Within r2SCAN with spin-orbit coupling, orthorhombic Au₃Na₂CsS₃ in Pmma is found to have a r2SCAN spin splitting at the valence band maximum of 0.000 meV, an α_R (VBM, r2SCAN) of 0.00 eV Å, a CBM spin splitting (r2SCAN) of 0.000 meV, a Rashba coupling strength α_R at the bottom of the conduction band in r2SCAN of 0.00 eV Å and a valley splitting energy at the top of the valence band with the r2SCAN meta-GGA of 0.000 meV.